Calculated properties

crystal	space group	case	method	high-frequency dielectric constant used as input to AMSET
LaIr4Sn2GeSb9	P1	temperature: 300, bands: hse06, carriers: electrons, doping: 19	perturbation theory (r2SCAN)	23.5